Computed values

r2SCAN on HSE06 geometries predicts that an interstitial iron atom (Fe$_{\mathrm{i}}$) in alpha-Al$_2$O$_3$ (defect charge +1, electron spin 3/2, point symmetry close to C$_i$) has a total spin population on the Al atoms of -0.03 electrons, a total spin population on the Fe atoms of 2.75 electrons and a total spin population on the O atoms of 0.28 electrons.

PBEsol on HSE06 geometries predicts that an arsenic substitutional on nitrogen (As$_{\mathrm{N}}$) in wurtzite AlN (+2 charge state, spin-1, near-Cs symmetry) has a total spin population on the Al atoms of 0.28 electrons, a total spin population on the As atoms of 0.84 electrons and a total spin population on the N atoms of 0.88 electrons.